Simulation summary

An O atom (bonded to 1 In, 1 Ga and 1 Zn; 2.59 Å from the defect) at an O vacancy (charge +2; the missing O was bonded to 1 Ga and 2 Zn; nearest metals Zn at 1.9 Å, Ga at 2.1 Å, Zn at 2.6 Å, Zn at 2.8 Å and Zn at 3.3 Å) in amorphous InGaZnO₄ was studied in r²SCAN (remark: such values missed their lab check; a learned potential made the glass), where its quadrupole coupling C_Q of ¹⁷O equals 3.85 MHz and its field-gradient asymmetry η equals 0.74.
Within r2SCAN with semicore states, an O atom (bonded to 2 In, 1 Ga and 1 Zn at 2.01 to 2.20 Å) in amorphous In-Ga-Zn-O (In:Ga:Zn = 2:1:2) (no defects, quench #2) (remark: such values missed their lab check; a learned potential made the glass) is found to have a quadrupole coupling C_Q of ¹⁷O of 1.79 MHz.
Within HSE06 on r2SCAN geometries, an O atom (bonded to 2 In, 1 Ga and 1 Zn at 1.86 to 2.41 Å) in amorphous In-Ga-Zn-O (In:Ga:Zn = 4:2:3) (no defects, quench #6) (remark: such values missed their lab check; a learned potential made the glass) is found to have a quadrupole coupling C_Q of ¹⁷O of 1.74 MHz.
Within LAK on r2SCAN geometries, an O atom (bonded to 1 In, 1 Ga and 1 Zn; 2.72 Å from the defect) at an O vacancy holding two H (charge 0; as two H on metals; the missing O was bonded to 2 In, 1 Ga and 1 Zn; nearest metals In at 1.6 Å, Ga at 1.8 Å, Zn at 2.7 Å, In at 3.3 Å and Ga at 3.8 Å) in amorphous In-Ga-Zn-O (In:Ga:Zn = 1:3:2) (remark: such values missed their lab check; a learned potential made the glass; the structure isn't a minimum in HSE06; includes a lasting rearrangement of the glass) is found to have a quadrupole coupling C_Q of ¹⁷O of 4.14 MHz.